Task: estimate the PBEsol ΔSCF on r2SCAN+rVV10 geometries result for a surface O atom (bonded to Si, and to W of the adsorbate; 0.1 Å above the adsorbate-free surface's top heavy atom) beside the adsorbed product of the step O-WF5* + NH3 → O-WF4(NH2)* + HF (earlier: WF6 binds at O-H and loses F as HF) on α-cristobalite SiO2 (101) with silanol number α_OH = 4.9 nm⁻² (single silanols) (coverage 0.61 per nm²) (remark: its lab check passed, but had no case like this; the product may have lower forms).
Answer: core-level O 1s binding energy (from the vacuum level of the adsorbate-free surface, calibrated to one measured line) 538.43 eV and core-level O 1s binding-energy shift (relative to the substrate's own line) 0.49 eV